We ran phonons at Γ and the response to a field (r2SCAN+rVV10) on Be1 Ge1 Mg1 Se4 (I-4, #82) (temperature: 300, carriers: holes, doping: 19) and found that its static permittivity, as AMSET was given it is 8.3 and its polar phonon's effective energy is 37 meV.
We ran phonons at Γ and the response to a field (r2SCAN) on Be2 S3 Zn1 (Pmn2_1, #31) (temperature: 300, bands: hse06, carriers: holes, doping: 19) and found that its static permittivity, as AMSET was given it is 7.7 and its polar phonon's effective energy is 56 meV.
We ran phonons at Γ and the response to a field (r2SCAN) on B1 Cu1 S1 Se1 (Cc, #9) (temperature: 300, bands: hse06, carriers: holes, doping: 19) and found that its static permittivity, as AMSET was given it is 9.6 and its polar phonon's effective energy is 50 meV.
When Se4 Te1 Zn5 (I-4m2, #119) (temperature: 300, bands: hse06, carriers: holes, doping: 19) is calculated with phonons at Γ and the response to a field (r2SCAN), the static permittivity, as AMSET was given it is 9.8 and the polar phonon's effective energy is 30 meV.